First-principles data

- Si (silicon), aluminum–nickel complex (Al_Si–Ni_i), charge 0, spin 1/2, about Cs symmetry, nucleus: Si with 1 Ni at 2.31 Å, 3 Si at 2.34 to 2.37 Å and 1 Al at 2.56 Å, 2.31 Å from the atom with the most spin, mean of 2 alike: r2SCAN on HSE06 geometries (remark: the isotropic part lacks core polarization) ²⁹Si isotropic hf coupling (Axx + Ayy + Azz)/3 -10.7 MHz, b(²⁹Si) (A∥ = a + 2b) -11.3 MHz